First-principles data

At the r2SCAN+rVV10 level, cubic gallium phosphide (111)B/monoclinic bismuth disulfide (10-1) shows a shortest distance across of 2.11 Å and an interface dipole of 1.03 eV.
According to r2SCAN+rVV10, Fm-3m Pt(100) on Pnma CaTiO3(010) has a shortest distance across of 2.05 Å and an interface dipole of 0.978 eV.
At the r2SCAN+rVV10 level, cubic cobalt aluminide (110)/tetragonal Ga2AsP(100) [zincblende (110)], fit 3 shows a shortest distance across of 2.23 Å and an interface dipole of 0.516 eV.
At the r2SCAN+rVV10 level, Fm-3m Ag(100) on Fm-3m LaP(100) shows a shortest distance across of 2.52 Å and an interface dipole of 0.838 eV.
At the r2SCAN+rVV10 level, orthorhombic dinickel silicide (100)/tetragonal Cu2HgSiTe4(110) shows a shortest distance across of 2.32 Å and an interface dipole of -0.486 eV.
According to r2SCAN+rVV10, hexagonal tungsten mononitride (10-10)/hexagonal tungsten carbide (10-10) has a shortest distance across of 2.14 Å.
At the r2SCAN+rVV10 level, hafnium oxide (010) [Pbca]/rhombohedral neodymium aluminate (01-12) shows a shortest distance across of 1.99 Å.
At the r2SCAN+rVV10 level, hexagonal erbium(0001)/rhombohedral thallium bismuth telluride (0001) shows a shortest distance across of 2.89 Å and an interface dipole of -0.149 eV.
At the r2SCAN+rVV10 level, hexagonal samarium(0001)/monoclinic HgCdO2(100) shows a shortest distance across of 2.21 Å and an interface dipole of -1.21 eV.
At the r2SCAN+rVV10 level, hexagonal YCu5(10-10)/monoclinic tantalum pentoxide (100) shows a shortest distance across of 2.17 Å and an interface dipole of -1.20 eV.
According to r2SCAN+rVV10, cubic cadmium fluoride (110)/tetragonal BaAu2O4(112) has a shortest distance across of 2.05 Å.
According to r2SCAN+rVV10, cubic TmMg(100)/hexagonal indium(III) selenide (10-10) has a shortest distance across of 2.64 Å and an interface dipole of -1.49 eV.
According to r2SCAN+rVV10, Fm-3m TaC(100) on P-421m AgYTe2(001) has a shortest distance across of 2.88 Å and an interface dipole of -0.505 eV.
At the r2SCAN+rVV10 level, hexagonal rhodium monotelluride (10-10)/hexagonal Al5C3N(0001) shows a shortest distance across of 2.91 Å and an interface dipole of 0.598 eV.
At the r2SCAN+rVV10 level, cubic yttrium phosphide (100)/cubic silicon(100) shows a shortest distance across of 2.29 Å and an interface dipole of -0.576 eV.
At the r2SCAN+rVV10 level, Fm-3m Al(100) on I-42d CdSnP2(110) shows a shortest distance across of 2.35 Å and an interface dipole of -0.246 eV.